Simulation summary

With LAK, we obtain for Cd5S4Se [R3m, rhombohedral] (+1% biaxial strain parallel to (0001)) an electron effective mass of 0.16 m_e.
Calculations on the Ti-Rh-Co-Tl compound TiRhCoTl [I-4m2, tetragonal] with HISS yield a theoretical band gap of 0.00 eV.
Calculations on the platinum cobalt oxide PtCoO2 [R-3m, rhombohedral] with HISS yield a volume of 10.1 Å³/atom.
Calculations on the Ru-In compound RuIn3 [P4_2/mnm, tetragonal] (+0.75% biaxial strain parallel to (110)) with HSE yield a theoretical band gap of 0.57 eV.
With HSE06+D3, we obtain for As4Te5 [P2_1/m, monoclinic] a shortest distance from As to its first shell of neighbours of 2.496 Å and a longest distance from As to its first shell of neighbours of 2.628 Å.
Calculations on plutonium oxyfluoride [P4/nmm, tetragonal] with r²SCAN yield a largest spin moment on one atom of 4.404 μB.
With PET-MAD-S 1.6 (machine-learned potential), we obtain for Ag3GeS4 [Pmn2_1, orthorhombic] a lowest optical phonon at the zone centre (negative if imaginary) of 23.50 cm⁻¹.
Calculations on the molybdenum arsenide Mo2As3 [C2/m, monoclinic] (+1.6% biaxial strain parallel to (001)) with r²SCAN yield a longest distance from Mo to its first shell of neighbours of 3.326 Å and a strain normal to the (001) plane of -0.778 %.
Calculations on the Fe-Ga compound Fe5Ga [P4/mmm, tetragonal] with r2SCAN+rVV10 yield a density of states within about 0.2 eV of the Fermi level of 0.620 states/eV per atom, a spin polarisation near the Fermi level of -46.63 % and a largest spin moment on one atom of 2.863 μB.
With DD-r2SCANH, we obtain for TlCaSbBr6 [P312] a theoretical band gap of 3.93 eV.
Calculations on the Y-Sc-Pd compound YSc2Pd3 [P4/mmm, tetragonal] with GGA-PBEsol yield a density of states within about 0.2 eV of the Fermi level of 0.674 states/eV per atom.
With r²SCAN, we obtain for the yttrium zirconium nitride YZrN2 [P4/mmm, tetragonal] a theoretical band gap of 0.00 eV.
With HSE, we obtain for Cu2B2SSe3 [P1, triclinic] a volume of 16.2 Å³/atom.
Calculations on the manganese palladium silicide MnPd5Si [P4/mmm, tetragonal] (+1.2% biaxial strain parallel to (001)) with GGA-PBEsol yield an energy relative to the unstrained cell of 3.196 meV/atom and a mean in-plane stress, positive in tension of 2.883 GPa.
Calculations on Cs2PdF3Br [Amm2] with r²SCAN (remark: doubtful) yield a hole mass (harmonic mean over directions) of 3.751 m_e.
With r²SCAN, we obtain for the niobium tungsten sulfide NbW2S6 [Cm, monoclinic] (remark: doubtful: it includes the strain energy of another functional's geometry) a formation energy of -1.02 eV/atom.
Calculations on the Pt-Ni-Al compound Pt2NiAl3 [P-4m2, tetragonal] (at a pressure of 8 GPa) with WC yield a volume of 15.8 Å³/atom.
With PET-OMat-S (machine-learned potential), we obtain for the Nb-Ir-Mn compound Nb2Ir5Mn [Amm2, orthorhombic] a bulk modulus of 212 GPa.
With rev-vdW-DF2, we obtain for PbCdSe2 [P63mc] (-4.5% uniaxial strain along [11-20]) a theoretical band gap of 0.79 eV.
With PET-OMat-S (machine-learned potential), we obtain for the Al-Mo-Rh compound Al5MoRh4 [P4/mmm, tetragonal] a bulk modulus of 183 GPa.
Calculations on the cesium iridium sulfide Cs4IrS4 [C2/m, monoclinic] (+1.5% strain applied along the [100] axis) with GGA-PBEsol (remark: not the ground state) yield a largest spin moment on one atom of 1.234 μB, an energy relative to the unstrained cell of 0.395 meV/atom and a uniaxial stress, positive in tension of 0.238 GPa.
With GGA-PBEsol, we obtain for Mg7NiO8 [P4/mmm] a density of states within about 0.4 eV of the Fermi level of 0.087 states/eV per atom and a largest spin moment on one atom of 1.354 μB.
With GGA-PBEsol, we obtain for the Cd-Cu compound Cd5Cu [P4/mmm, tetragonal] (remark: without LO-TO splitting) a highest zone-center phonon of 155 cm-1.
With WC, we obtain for the gold gallium chloride AuGaCl4 [I-4, tetragonal] a formation energy of -0.77 eV/atom.